Simulation summary

An O atom (bonded to 2 In and 2 Zn; 2.58 Å from the defect) at interstitial H (charge -1; as H on metal; nearest metals Zn at 1.6 Å, Zn at 1.9 Å, In at 2.5 Å, Zn at 2.7 Å and In at 2.8 Å) in a-InGaZnO4 (cooling rate 3 K/ps) was studied in r2SCAN meta-GGA (remark: such values missed their lab check; a learned potential made the glass; usually not the lowest form at this charge; includes a lasting rearrangement of the glass), where its ¹⁷O quadrupole coupling constant (C_Q) equals -2.16 MHz and its electric field gradient asymmetry parameter equals 0.50.